Crystal; Space group; System; Functional; Remark; Result
Ti3MoGa2; P4/mmm; (110) facet, 9.0 Å film; r²SCAN+SOC; -; density of electronic states g(E) within roughly 0.2 eV on either side of the Fermi level 0.893 states/eV per atom
Mg3La; -; (0001) film, about 8 Å thick, with Sc for the outermost La; vdW-DF-cx; doubtful; density of electronic states g(E) within roughly 0.2 eV on either side of the Fermi level 1.063 states/eV per atom
Hf2PtGa2; C2/m; (001) facet, 8.6 Å film; HISS+SOC; -; density of electronic states g(E) within roughly 0.2 eV on either side of the Fermi level 0.355 states/eV per atom
Ti3Te; Pm-3m; (111) facet, 11.8 Å film; r²SCAN+SOC; -; density of electronic states g(E) within roughly 0.2 eV on either side of the Fermi level 1.017 states/eV per atom
HfIr2Zn; Fm-3m; (110) facet, 8.8 Å film; DFT-PBEsol; -; density of electronic states g(E) within roughly 0.2 eV on either side of the Fermi level 0.459 states/eV per atom
Hf3RuZn2; -; slab cut parallel to the (110) plane, about 9 Å thick, with Co for the outermost Ru; DFT-PBEsol; -; density of electronic states g(E) within roughly 0.2 eV on either side of the Fermi level 0.789 states/eV per atom
Y4N3; R-3m; (11-20) facet, 6.9 Å film; r²SCAN+D3(BJ)-ATM; -; density of electronic states g(E) within roughly 0.2 eV on either side of the Fermi level 0.746 states/eV per atom
Au3Ag2CuIn2; Cm; (010) facet, 4.5 Å film; hybrid DFT (HSE06); -; density of electronic states g(E) within roughly 0.2 eV on either side of the Fermi level 0.363 states/eV per atom
RuO3; P6322; (11-20) surface, 11.8 Å film; DFT-PBEsol; -; density of electronic states g(E) within roughly 0.2 eV on either side of the Fermi level 0.473 states/eV per atom
Mg3Ga2Al; -; slab cut parallel to the (010) plane, about 7 Å thick ({001} on the underlying tetragonal axes), with In for the outermost Mg; PBEsol+D3(BJ); doubtful; density of electronic states g(E) within roughly 0.2 eV on either side of the Fermi level 0.419 states/eV per atom
Hf2Au3; P4/nmm; (110) facet, 9.9 Å film; hybrid DFT (HSE06); -; density of electronic states g(E) within roughly 0.2 eV on either side of the Fermi level 0.352 states/eV per atom
V6Mo2Mn; C2/m; (010) facet, 8.5 Å film; WC; -; density of electronic states g(E) within roughly 0.2 eV on either side of the Fermi level 1.083 states/eV per atom
SrPt2InSb; P21/m; (010) facet, 4.5 Å film; TM; -; density of electronic states g(E) within roughly 0.2 eV on either side of the Fermi level 0.468 states/eV per atom
Pd2Cu3Ga8; Cmmm; (010) surface, 18.4 Å film; DFT (r2SCAN); doubtful; density of electronic states g(E) within roughly 0.2 eV on either side of the Fermi level 0.271 states/eV per atom
RhPt2B; Pmmn; -; HSE12s; -; density of electronic states g(E) within roughly 0.2 eV on either side of the Fermi level 0.440 states/eV per atom
LaCu2; I41/amd; -; DFT (LDA); -; density of electronic states g(E) within roughly 0.2 eV on either side of the Fermi level 0.661 states/eV per atom
PtCu2; I41/amd; (001) facet, 22.3 Å film; HSE12s; -; density of electronic states g(E) within roughly 0.2 eV on either side of the Fermi level 0.251 states/eV per atom
TiV2Mo; Fm-3m; -; hybrid DFT (HSE06); -; "density of electronic states g(E) within roughly 0.2 eV on either side of the Fermi level 1.407 states/eV per atom; Fermi-surface average of vF 4.386 10⁵ m/s"
ordered W0.25Mo0.75Ru; P-6m2; (11-20) facet, 5.5 Å film; AM05; -; density of electronic states g(E) within roughly 0.2 eV on either side of the Fermi level 1.108 states/eV per atom
La6PtZn5; Cmmm; (100) surface, 7.8 Å film; DFT (r2SCAN); -; density of electronic states g(E) within roughly 0.2 eV on either side of the Fermi level 0.867 states/eV per atom
Mg8PdAu2; Immm; (001) facet, 12.5 Å film; hybrid DFT (HSE06); -; density of electronic states g(E) within roughly 0.2 eV on either side of the Fermi level 0.327 states/eV per atom
Ti6SnSb2; -; (10-10) film, about 12 Å thick (on the ordered crystal's own axes); hybrid DFT (HSE06); -; density of electronic states g(E) within roughly 0.2 eV on either side of the Fermi level 0.597 states/eV per atom
YAg8; I4/mmm; (110) surface, 18.6 Å film; rev-vdW-DF2; -; density of electronic states g(E) within roughly 0.2 eV on either side of the Fermi level 0.468 states/eV per atom
Ca2MgNi2; Immm; (100) facet, 8.3 Å film; OFR2; -; density of electronic states g(E) within roughly 0.2 eV on either side of the Fermi level 0.616 states/eV per atom